First-principles data

transition-state theory on optB88-vdW//r2SCAN+rVV10 gives the reaction O-H* + MoO2Cl2 → O-MoO2Cl* + HCl at a full inhibitor layer of butanethiol (bound by BuSH + OH* → C4H9S* + H2O; 3.8 per nm²) on surface-hydroxylated (1̄11)-oriented monoclinic HfO₂ carrying 2.3 terminally bound and 2.3 bridged OH per nm² (supercell area 1.31 nm², p_gas = 10 Pa) (remark: not checked against measurements; from a constrained structure, not a true saddle; the inhibitors move aside, over an unknown barrier; the products lie above the transition state; with estimated vibrations) a log k (base 10, k in s⁻¹) for the surface reaction from the adsorbed state at 400 °C of 2.4.

transition-state theory on optB88-vdW//r2SCAN+rVV10 gives the reaction [C5H14NSi]* + Ru(EtCp)2 → EtCp* + [C5H14NSi]Ru(EtCp)* (Ru(EtCp)2 = bis(ethylcyclopentadienyl)ruthenium) at a full inhibitor layer of (dimethylamino)trimethylsilane (bound by SiMe3(NMe2) → SiC5H14N* + ½ H2; 2.2 per nm²) on bare Ru(101̄0) slab (supercell area 0.92 nm², p_gas = 10 Pa) (remark: not checked against measurements; from a constrained structure, not a true saddle; its electronic state is in doubt; r2SCAN+rVV10's magnetism here may be an artefact; with estimated vibrations) a log k (base 10, k in s⁻¹) for the surface reaction from the adsorbed state at 250 °C of -31.8.

transition-state theory on rev-vdW-DF2//r2SCAN+rVV10 gives the reaction MoO2Br2 → MoO2Br* + Br* on bare W(110) (1.13 nm² cell, gas at 10 Pa) (remark: this method missed its lab check on sticking probabilities; a higher saddle may lie on the way; a lower, reacted state exists; the saddle may be that of another motion) a log k (base 10, k in s⁻¹) for the surface reaction from the adsorbed state at 250 °C of 12.3, a base-10 logarithm of the reverse rate coefficient in s⁻¹ at 250 °C of 11.2 and a log₁₀ of the forward reaction rate per surface site (s⁻¹) at 250 °C, back reaction ignored of 4.1.

transition-state theory on rev-vdW-DF2//r2SCAN+rVV10 gives the reaction O-[C3H9Si]* + Ir(MeCp)(chd) → O-Ir(chd)* + [C3H9Si]MeCp (Ir(MeCp)(chd) = (1,3-cyclohexadiene)(methylcyclopentadienyl)iridium) at a full inhibitor layer of (dimethylamino)trimethylsilane (bound by SiMe3(NMe2) + H* → SiC3H9* + C2H7N; 2.8 per nm²) on amorphous SiO₂ with 4.1 OH/nm² (supercell area 1.45 nm², p_gas = 10 Pa) (remark: not checked against measurements; from a constrained structure, not a true saddle; one patch of a glass that a learned potential made; the slab has a lower form; with estimated vibrations) a log k (base 10, k in s⁻¹) for the surface reaction from the adsorbed state at 250 °C of -30.0.

transition-state theory on optB88-vdW//r2SCAN+rVV10 predicts that the reaction Ru(EtCp)2 → Ru(EtCp)* + EtCp* (Ru(EtCp)2 = bis(ethylcyclopentadienyl)ruthenium) at a full inhibitor layer of p-toluidine (bound by toluidine → C7H8N* + ½ H2; 4.0 per nm²) on bare Cu(111) slab (supercell area 1.48 nm², p_gas = 10 Pa) (remark: not checked against measurements; a surface atom is drawn up, over an unknown barrier; from a constrained structure, not a true saddle; the inhibitors move aside, over an unknown barrier; with estimated vibrations) has a log k (base 10, k in s⁻¹) for the surface reaction from the adsorbed state at 250 °C of -21.7.

transition-state theory on HSE06-D3(BJ)//r2SCAN+rVV10 gives the reaction O-[C3H9Si]* + WOCl4 → O-WCl4(O[C3H9Si])* at a full inhibitor layer of (dimethylamino)trimethylsilane (bound by SiMe3(NMe2) + H* → SiC3H9* + C2H7N; 2.7 per nm²) on amorphous Al₂O₃ with 7.2 OH/nm² (supercell area 1.11 nm², p_gas = 10 Pa) (remark: not checked against measurements; one patch of a glass that a learned potential made; the slab has a lower form; with estimated vibrations) a log k (base 10, k in s⁻¹) for the surface reaction from the adsorbed state at 400 °C of -0.9.

transition-state theory on rev-vdW-DF2//r2SCAN+rVV10 gives the reaction MoO2Cl2 → MoO2Cl2* (between the inhibitors) at a full inhibitor layer of 2,2,6,6-tetramethyl-3,5-heptanedione (enol) (bound by Hthd → C11H19O2* + ½ H2; 1.7 per nm²) on bare TiN(100) surface (supercell area 1.78 nm², p_gas = 10 Pa) (remark: not checked against measurements; from a constrained structure, not a true saddle; its electronic state is in doubt; the adsorbed precursor is ionized, so this holds only at about one per cell; the top may be a constrained point on the way into the layer; with estimated vibrations) a log k (base 10, k in s⁻¹) for the surface reaction from the adsorbed state at 400 °C of 10.0.